Calculations on MgScZr2N (P4/mmm) with PET-MAD-S 1.6 (machine-learned potential) yield a c<sub>44</sub> of 79.13 GPa, a VRH Poisson's ratio of 0.272, a speed of sound (longitudinal, polycrystalline) of 6.569 km s⁻¹, a transverse acoustic velocity v<sub>T</sub> in polycrystalline form of 3.674 km s⁻¹ and a Debye temperature from elastic wave velocities of 462.9 K.
Calculations on NiPt3As8 (R-3) with DFT (r2SCAN) yield an electronic density of states near the Fermi level (within about 0.4 eV) of 0.121 states/eV per atom and an excess enthalpy over a mechanical mixture of Pa-3 PtAs<sub>2</sub> and Pa-3 NiAs<sub>2</sub> of 10.76 meV per atom.
With DFT-LDA, we obtain for Y<sub>2</sub>C (P6<sub>3</sub>/mmc) an electronic density of states near the Fermi level (within about 0.2 eV) of 1.034 states/eV per atom.
Calculations on Ba2Cu2STeSe (Cm) with DFT (PBEsol) yield a bulk modulus of 50 GPa.